Calculated properties

hybrid DFT (HSE06) run on hexagonal GaN, Ba_Ga defect, q = -1 (remark: from a small supercell, whose images affect the defect strongly) finished: barium–nitrogen distance for the 3 closest nitrogen neighbors = 2.39 angstrom, Ba–N stretching force constant for the 3 nearest N neighbors = 8.2 eV/Å², Ba–N distance (4th nearest N atom) = 2.45 angstrom, Ba–N stretching force constant for the 4th nearest N atom = 6.7 eV/Å²
HSE06 on r2SCAN+rVV10 geometries run on monoclinic ZrO2, space group P21/c, with La on 6.25% and Ta on 6.25% of cation sites, in-plane cell vectors of the polar phase's (001) plane scaled by +2% biaxial strain, own orientation of lowest energy, one special quasi-random Zr28La2Ta2O64 cell (remark: not checked against measurements) finished: calculated Eg (counting any defect levels) = 5.15 eV